First-principles data

a-SiO$_{2}$ functionalized with OH at 4.1 groups/nm², surface O atom (bonded to H and Si; 0.4 Å below the surface's top heavy atom; one of 4 alike) / r2SCAN ΔSCF on r2SCAN+rVV10 geometries (remark: its lab check passed, but had no case like this; one small patch, and a learned potential made the glass; the surface is metastable, as it has a lower form) / O 1s core ionization energy (vacuum-level reference, calibrated using one measured peak) 538.92 eV / oxygen 1s core-electron binding energy shift (ΔCEBE) from the same level in the substrate 0.72 eV / O 1s CLS in the initial-state approximation, relative to the substrate peak -0.10 eV / relaxation contribution to the O 1s chemical shift with respect to the substrate peak 0.82 eV